Simulation summary

With r2SCAN ΔSCF, we obtain for Ta on Si's site in diamond cubic Si (Fd-3m) (charge +1, atom: Ta with 7 Si at 2.46 to 3.17 Å, part of the defect) (remark: such values missed their lab check, which had only other elements; one k-point can split like atoms by about 0.3 eV; the frozen core may make Ta's shifts 10 to 20% too large) a Ta 4f BE shift due to initial-state effects, relative to the Ta_i defect at q = -1 of 2.00 eV.